{"compound": "Sn3Ca9O2", "space_group": "P-3m1, #164", "system": "point defect Cd_Ca (14-fold site), site fraction 1/18", "method": "r2SCAN+D3(BJ)", "substitutional energy [eV]": 2.10}
{"compound": "SrPtIn4", "space_group": "Cmcm", "method": "DFT-r2SCAN", "calculated E_gap [eV]": 0.00}
{"compound": "TaTiAlO6", "space_group": "P4_2nm, #102", "system": "(100)-oriented surface, 6.9 Å thick film", "method": "DFT-HSE06", "IP [eV]": 8.96}
{"compound": "GdCo2B2", "system": "(101) film, about 10 Å thick, with Ir for the outermost Co", "method": "HSEsol", "electronic DOS in a window of about ±0.2 eV centered on the Fermi energy [states/eV per atom]": 0.235, "spin polarisation near the Fermi level [%]": 33.44, "maximum atom-resolved spin moment [μB]": 7.094}
{"compound": "WCrCN", "space_group": "P3m1, #156", "system": "point defect P_N, site fraction 1/9", "method": "rMS-RPBEl", "electronic DOS in a window of about ±0.4 eV centered on the Fermi energy [states/eV per atom]": 0.504}
{"compound": "Al2Cu2Co", "space_group": "I4/mmm, #139", "method": "WC", "electronic DOS in a window of about ±0.4 eV centered on the Fermi energy [states/eV per atom]": 0.789, "spin polarisation near the Fermi level [%]": -51.80, "maximum atom-resolved spin moment [μB]": 1.469}
{"compound": "ZnCu2Au", "system": "film with its surfaces parallel to the (110) planes, approximately 9 Å in thickness, {101}-oriented in the parent tetragonal frame, cadmium in place of the outermost gold", "method": "HSEsol", "calculated E_gap [eV]": 0.00}
{"compound": "NaAcPo2", "space_group": "R-3m", "method": "PET-MAD-S 1.6 (machine-learned potential)", "K0 [GPa]": 22}
{"compound": "Ti6RhCu", "space_group": "I4/mmm", "system": "(100) surface, 10.6 Å film", "method": "DFT-PBEsol", "electronic DOS in a window of about ±0.2 eV centered on the Fermi energy [states/eV per atom]": 1.277}
{"compound": "InAu2", "space_group": "I4/mcm, #140", "method": "PET-OMat-S (machine-learned potential)", "lowest zone-center optical phonon frequency (negative if imaginary) [cm⁻¹]": 37.06}
{"compound": "CoMnTiGe", "space_group": "F-43m, #216", "system": "(110)-oriented surface, 4.1 Å thick film", "method": "PBEsol+SOC", "remark": "doubtful", "magnetization M [Bohr magnetons per atom]": 0.43}
{"compound": "Ti3V3C5N", "space_group": "P4/mmm", "system": "neutral V vacancy (next to 6 C), 48-atom cell, from the pure elements", "method": "DFT-PBEsol", "remark": "doubtful: the cell's symmetry or starting geometry may have kept it from a lower structure", "E_form [eV]": 6.44}
{"compound": "B-Ta2O5", "space_group": "C2/c, #15", "system": "(001)-oriented surface, 13.4 Å thick film", "experiment": "Ta2O5 (phase not stated): electron affinity 3.3 eV", "method": "DFT (LDA)", "electron affinity (EA) [eV]": 6.08}
{"compound": "Ag2ThNa2Se4", "space_group": "C2/m, #12", "system": "(001)-oriented surface, 6.9 Å thick film", "method": "vdW-DF2", "remark": "doubtful: it includes the strain energy of another functional's geometry", "surface energy σ [J/m2]": 0.28}
{"compound": "In5CaO8", "space_group": "F-43m, #216", "system": "point defect Zn_In (4-fold site), site fraction 1/20", "method": "DFT-r2SCAN", "remark": "doubtful: the k-mesh, or the interpolation on it, may be too coarse", "electronic DOS in a window of about ±0.4 eV centered on the Fermi energy [states/eV per atom]": 0.080}
{"compound": "MoTiSeTe3", "space_group": "C2/m, #12", "system": "freestanding sheet, 1 ML", "method": "rVV10", "cleaving energy [J/m2]": 0.50}
{"compound": "Ti4Ba4P7N", "space_group": "I-42m, #121", "method": "DFT (LDA)", "electronic DOS in a window of about ±0.4 eV centered on the Fermi energy [states/eV per atom]": 0.230}
{"compound": "Fe3IrSi4", "space_group": "R3", "system": "Ge substituting for Si (next to 6 Fe, 1 Ir and 6 Si), 1 in 16", "method": "r2SCAN+rVV10", "remark": "doubtful: the cells may differ in a second way, such as a distortion that only some of them made, so their differences needn't come from the stated change", "maximum atom-resolved spin moment [μB]": 1.563}
{"compound": "In4AsSb3", "space_group": "I-42m, #121", "system": "neutral point defect In_As, vs. pure elements, 32 atoms/cell", "method": "PET-OMat-S+D3(BJ) (machine-learned potential)", "E_form [eV]": 1.56}
{"compound": "Ti2ScBa3O9", "space_group": "P-3m1, #164", "method": "PBEsol+U", "electronic DOS in a window of about ±0.4 eV centered on the Fermi energy [states/eV per atom]": 0.530, "spin polarisation near the Fermi level [%]": -20.13, "maximum atom-resolved spin moment [μB]": 0.123}
{"compound": "Cu3K3P2", "space_group": "R-3m, #166", "system": "neutral point defect Cu_P, vs. pure elements, 32 atoms/cell", "method": "DFT-HSE06", "remark": "doubtful: it includes the strain energy of another functional's geometry", "E_form [eV]": 3.70}
{"compound": "SnZn2SiN4", "space_group": "Pmn2_1, #31", "system": "point defect Ga_Si, site fraction 1/4", "method": "MS-B86bl", "remark": "doubtful: it includes the strain energy of another functional's geometry", "substitutional energy [eV]": 3.60}
{"compound": "L10 NiPt", "space_group": "P4/mmm", "method": "DFT-r2SCAN", "cell parameter a [Å]": 2.709, "cell length c [Å]": 3.574}
{"compound": "PbPdF6", "space_group": "R-3m, #166", "method": "GW (G₀W₀@HSE06)", "calculated E_gap [eV]": 5.30}
{"compound": "Cu3Al3SiSe8", "space_group": "P-4", "method": "AM05", "remark": "doubtful: it includes the strain energy of another functional's geometry", "formation enthalpy [eV per atom]": -0.55}
{"compound": "TiZr2Mg2", "space_group": "I4/mmm, #139", "system": "(110)-oriented surface, 8.5 Å thick film", "method": "SCAN+rVV10", "work function [eV]": 3.69}
{"compound": "ZnPdLi2O4", "space_group": "P2/m, #10", "method": "QSGW", "calculated E_gap [eV]": 2.92}
{"compound": "MoZrN2", "space_group": "Pnma, #62", "method": "vdW-DF3-opt2", "remark": "doubtful: it includes the strain energy of another functional's geometry", "formation enthalpy [eV per atom]": -1.36}
{"compound": "Ge2BiSb3Te8", "space_group": "Pm, #6", "system": "freestanding sheet, 1 ML", "method": "HSE06@PBE", "remark": "doubtful", "electron affinity (EA) [eV]": 4.60}
{"compound": "SnFe3C", "space_group": "Pm-3m, #221", "system": "point defect In_Sn, site fraction 1/8", "method": "SCAN+rVV10", "remark": "doubtful", "cell spin magnetic moment [μB]": 42.07}
{"compound": "NaCN4H3O", "space_group": "Pmma, #51", "system": "freestanding sheet, 1 ML", "method": "MS1", "remark": "doubtful", "hole conductivity effective mass (directional harmonic mean) [m_e]": 2.024}
{"compound": "Ni3Pt5Si8", "space_group": "Pm, #6", "system": "point defect Co_Ni (site 1 of 3), site fraction 1/6", "method": "DFT-r2SCAN", "cell parameter a [Å]": 5.416, "lattice parameter b [Å]": 3.495, "cell length c [Å]": 11.71, "mean dopant–neighbour distance over the 10 closest atoms [Å]": 2.524, "lattice volume change on a per-atom basis [%]": -0.307}